Simulation summary

Formula, Symmetry, Case, Theory, Calculated Kane energy EP of the lowest direct interband transition [eV]
Cs3NaCuSiAs3, No. 174, -, DFT-r2SCAN, 0.00
tetragonal ZrOS, P4/nmm, "gap: G0W0, wavelength: 193, thickness: 500", DFT-r2SCAN, 0.00
Pb4La2O7, P-1, -, DFT-r2SCAN, 0.68
La3IrO7, Cmcm, -, DFT-r2SCAN, 0.00